DFT results

Crystal	Symmetry	Method	Result
Fe6CN	R-3, #148	r²SCAN	principal EFG component Vzz at the Fe site 1.91 ×10²¹ V/m²; EFG asymmetry (Fe) 0.88; principal EFG component Vzz at the C site -0.10 ×10²¹ V/m²; EFG asymmetry (C) 0.00; principal EFG component Vzz at the N site -0.77 ×10²¹ V/m²; EFG asymmetry (N) 0.00
BiPaTe4	P2/m	r2SCAN+rVV10	principal EFG component Vzz at the Bi site 16.9 ×10²¹ V/m²; EFG asymmetry (Bi) 0.43; magnitude of CQ(Bi) 172 MHz; highest zero-field quadrupole resonance frequency of the Bi nuclei 28.3 MHz; principal EFG component Vzz at the Pa site 11.4 ×10²¹ V/m²; EFG asymmetry (Pa) 0.67
CeFeBr6	P-31m, #162	r2SCAN+U+rVV10	principal EFG component Vzz at the Fe site -18.9 ×10²¹ V/m²; EFG asymmetry (Fe) 0.00; principal EFG component Vzz at the Br site -13.4 ×10²¹ V/m²; EFG asymmetry (Br) 0.93; magnitude of CQ(Br) 100 MHz; highest zero-field quadrupole resonance frequency of the Br nuclei 56.8 MHz
Ba2SrPd4Sb3	P-4m2, #115	r2SCAN+rVV10	principal EFG component Vzz at the Ba site -5.40 ×10²¹ V/m²; EFG asymmetry (Ba) 0.77; magnitude of CQ(Ba) 30.8 MHz; highest zero-field quadrupole resonance frequency of the Ba nuclei 16.9 MHz; principal EFG component Vzz at the Sr site 11.0 ×10²¹ V/m²; EFG asymmetry (Sr) 0.00
Y3Ag2Au	P4/mmm	r²SCAN	principal EFG component Vzz at the Ag site 0.92 ×10²¹ V/m²; EFG asymmetry (Ag) 0.00
ordered RbI0.25Br0.75	Cmmm, #65	r2SCAN+rVV10	principal EFG component Vzz at the I site -1.20 ×10²¹ V/m²; EFG asymmetry (I) 0.98; magnitude of CQ(I) 20.0 MHz; highest zero-field quadrupole resonance frequency of the I nuclei 5.32 MHz
Ba2MoO3F4	Cc, #9	r²SCAN	principal EFG component Vzz at the Mo site 5.49 ×10²¹ V/m²; EFG asymmetry (Mo) 0.08; magnitude of CQ(Mo) 2.92 MHz; highest zero-field quadrupole resonance frequency of the Mo nuclei 0.874 MHz
MgZr2Pd2Zn2	C2/m, #12	r²SCAN	principal EFG component Vzz at the Mg site 2.89 ×10²¹ V/m²; EFG asymmetry (Mg) 0.28; magnitude of CQ(Mg) 13.9 MHz; highest zero-field quadrupole resonance frequency of the Mg nuclei 4.11 MHz; principal EFG component Vzz at the Zr site -2.41 ×10²¹ V/m²; EFG asymmetry (Zr) 0.48